Calculated properties

Crystal, Symmetry, Case, Functional, Remark, Result, measured
ZrSi2C3, P6_3mc, -, DFT (PBE), without LO-TO splitting, highest-frequency Γ mode without LO–TO splitting 844 cm^-1, -
MoVS4, P-6m2, +0.5% biaxial strain in the (0001) plane, DFT (PBEsol), -, density of states N(E) averaged over approximately E_F ± 0.2 eV 0.367 states/eV per atom; spin polarisation in the vicinity of the Fermi level -31.06 %; largest single-site spin moment (m_max) 0.704 μ_B, -
Nb2O5 (diniobium pentoxide), Pmmn, -, SevenNet-0+D3(BJ) (machine-learned potential), -, E − E(Cmmm) -16.87 meV atom⁻¹, -
Pb2ZrRuO6, C2/m, -, DFT (PBE), -, density of states N(E) averaged over approximately E_F ± 0.2 eV 0.298 states/eV per atom; spin polarisation in the vicinity of the Fermi level -97.55 %; largest single-site spin moment (m_max) 1.380 μ_B, -
PdNi, C2/m, -, MEAM (force field), without LO-TO splitting, highest-frequency Γ mode without LO–TO splitting 245 cm^-1, -
W3MoS3Se5, P3m1, -, CHGNet 0.3.0+D3(BJ) (machine-learned potential), -, cell volume per atom 18.9 Å^3/atom, -
MnSe (manganese monoselenide), R-3m, -1% (0001) biaxial strain, hybrid DFT (HSE06), -, calculated bandgap energy 2.39 eV, "unstrained MnSe (NaCl type, Fm-3m): band gap = 2.5 eV"
Sn4ZrSe10, P-3m1, -, DFT (PBE), -, "calculated direct gap E_g,dir 0.785 eV", -
InAlPBi, R3m, -, PET-MAD-S 1.6 (machine-learned potential), -, bulk elastic modulus 51 GPa, -
Ti5C2N3, R-3m, at the lattice parameters of Zr5C2N3, vdW-DF-C09, -, density of states N(E) averaged over approximately E_F ± 0.2 eV 0.450 states/eV per atom, -
PbCaFeBiO6, F-43m, at the lattice parameters of PbCaFeNbO6, DFT (PBE), -, density of states N(E) averaged over approximately E_F ± 0.2 eV 0.366 states/eV per atom; spin polarisation in the vicinity of the Fermi level -80.46 %; largest single-site spin moment (m_max) 2.365 μ_B, -
Hg4Te3Se, P-43m, -, revPBE+D3(BJ), -, calculated bandgap energy 0.00 eV, -
InGa4As5, R3m, +1.6% strain applied along the [1-100] axis, DFT (PBE), -, cell volume per atom 25.1 Å^3/atom, -
Ba2Ge2Se3Te3, Cm, -, DFT (LDA), -, density 5.959 g/cm3; average nearest-neighbor distance 2.740 angstrom; unit-cell edge length a 15.84 angstrom; cell parameter along the b axis 4.169 angstrom; unit-cell edge length c 8.782 angstrom; β angle of the conventional unit cell 92.37 deg, -
CoPd3Ni2Si3, I-4m2, under 3 GPa, DFT (PBEsol), -, cell volume per atom 13.8 Å^3/atom, -
ZnHgSeTe, R3m, -, DFT (PBE), doubtful, "elastic tensor component C44 15.07 GPa; Poisson's ratio (Voigt–Reuss–Hill average) 0.341; speed of sound (longitudinal, polycrystalline) 3.037 km/s; aggregate shear-wave velocity V_S 1.493 km/s; elastic Debye temperature θ_D 160.6 K", -